Simulation summary

PBEsol run on ordered SnS0.2Se0.8 (I4/mmm) finished: G_VRH = 30.30 GPa, modulus of elasticity (Hill average) = 77.23 GPa, C11 = 95.75 GPa, C12 = 63.28 GPa, C13 = 12.18 GPa, C33 = 146.5 GPa
PET-MAD-S 1.6 (machine-learned potential) run on HfMo3S4Te2Se2 (Cm) finished: G_VRH = 19.89 GPa, modulus of elasticity (Hill average) = 53.22 GPa, highest phonon frequency at q = 0 for the cell used in the calculation = 444.9 cm^-1, mixing enthalpy with respect to Imm2 Hf2S2TeSe and Imm2 Mo2S2TeSe = 46.24 meV/atom, polycrystalline Poisson's ratio ν (Hill average) = 0.338, longitudinal sound speed in the polycrystalline material = 3.593 km/s
GFN1-xTB (tight binding) run on Cu2ZnBr4 (P-42m) finished: G_VRH = 9.01 GPa, modulus of elasticity (Hill average) = 23.93 GPa, C11 = 29.53 GPa, C12 = 18.40 GPa, C13 = 19.99 GPa, C33 = 33.83 GPa
r2SCAN run on SrCuBi (Cmcm) finished: G_VRH = 31.23 GPa, modulus of elasticity (Hill average) = 76.42 GPa, polycrystalline Poisson's ratio ν (Hill average) = 0.223, longitudinal sound speed in the polycrystalline material = 3.490 km/s, polycrystalline transverse sound velocity = 2.083 km/s, elastic Debye temperature θD = 226.9 K
PET-OMAD-S (machine-learned potential) run on Sc4HfN5 (Immm) finished: G_VRH = 173.8 GPa, modulus of elasticity (Hill average) = 405.9 GPa, polycrystalline Poisson's ratio ν (Hill average) = 0.168, longitudinal sound speed in the polycrystalline material = 8.260 km/s, polycrystalline transverse sound velocity = 5.220 km/s, elastic Debye temperature θD = 765.4 K
PET-OMAD-S (machine-learned potential) run on Ca4RhAg3 (R-3m) finished: G_VRH = 20.98 GPa, modulus of elasticity (Hill average) = 55.01 GPa, C11 = 78.73 GPa, C12 = 35.75 GPa, C13 = 30.21 GPa, C33 = 86.29 GPa
PBEsol run on LiFeHfTiO6 (R3) finished: G_VRH = 56.98 GPa, modulus of elasticity (Hill average) = 150.8 GPa, C11 = 268.8 GPa, C12 = 128.7 GPa, C13 = 74.54 GPa, C33 = 210.2 GPa
PBEsol run on Ga5AlP5Sb (Pmm2) finished: G_VRH = 46.27 GPa, modulus of elasticity (Hill average) = 115.9 GPa, polycrystalline Poisson's ratio ν (Hill average) = 0.252, Vickers hardness HV from an empirical formula = 6.987 GPa
PBEsol run on Sr6GeO8 (Fm-3m) finished: G_VRH = 57.39 GPa, modulus of elasticity (Hill average) = 143.6 GPa, C11 = 182.7 GPa, C12 = 52.98 GPa
PBEsol run on RbLi2AcSb2 (C2/m) finished: G_VRH = 19.63 GPa, modulus of elasticity (Hill average) = 46.78 GPa, polycrystalline Poisson's ratio ν (Hill average) = 0.191, longitudinal sound speed in the polycrystalline material = 3.181 km/s, polycrystalline transverse sound velocity = 1.966 km/s, elastic Debye temperature θD = 205.4 K
PET-OMat-S (machine-learned potential) run on Zr2AuGe2 (P4/mbm) finished: G_VRH = 51.92 GPa, modulus of elasticity (Hill average) = 136.9 GPa, C11 = 156.3 GPa, C12 = 108.4 GPa, C13 = 105.3 GPa, C33 = 179.1 GPa
MACE-MPA-0 (machine-learned potential) run on Ru2TaVO8 (Imm2) finished: G_VRH = 77.88 GPa, modulus of elasticity (Hill average) = 208.8 GPa, highest phonon frequency at q = 0 for the cell used in the calculation = 722.9 cm^-1, polycrystalline Poisson's ratio ν (Hill average) = 0.340, longitudinal sound speed in the polycrystalline material = 6.781 km/s, polycrystalline transverse sound velocity = 3.336 km/s